Calculated properties

MgCu2P2 (P-3m1) by r²SCAN -> incompressibility 94 GPa
Mg3Ni2Sn (Fd-3m) by r²SCAN -> incompressibility 85 GPa